Calculations on ZrCl$_4$(ads) on clean Ta(110) (molecularly adsorbed at 0.81 per nm²) with r2SCAN+rVV10 (remark: partly dissociated, with a bond stretched by over 18%) yield a length of the shortest adsorbate-to-surface Zr-Ta bond of 2.40 Å, a length of the shortest adsorbate-to-surface Cl-Ta bond of 2.55 Å and a largest Δd(Zr-Cl) on adsorption of 0.540 Å.

Calculations on a 5-layer stack of MoS2 in AbA CaC BcB CbC BcB stacking (sites labeled bottom to top, uppercase for anions and lowercase for cations) with rev-vdW-DF2 (remark: not checked against measurements) yield a VB edge position relative to E$_{vac}$ on the upper side of -5.496 eV and an E$_C$ − E$_{vac}$,top of -4.584 eV.

Calculations on the gas-phase reaction Zn(triaz)2 → Zn(triaz) + triaz (triaz: 1,3-diisopropyltriazenido) with a collision-limit estimate on PBE0-D3(BJ) (remark: not checked against measurements) yield an upper limit of log10 k∞ (k∞ in s⁻¹) at 200 °C of -16.3, an upper limit of log10 k∞ (k∞ in s⁻¹) at 300 °C of -9.6 and an upper limit of log10 k∞ (k∞ in s⁻¹) at 400 °C of -5.0.

With DD-r2SCAN, we obtain for a substitutional nickel impurity at the gallium site (Ni$_\text{Ga}$) in β-gallium(III) oxide (lowest-energy structure taken separately for each charge) (remark: not checked against measurements) a donor level (+/0) above E$_v$ of 1.40 eV, a pressure coefficient of the (+1/0) transition level relative to the valence band maximum of 19 meV/GPa and a pressure derivative of the (+1/0) level depth below the conduction-band minimum of 26 meV/GPa.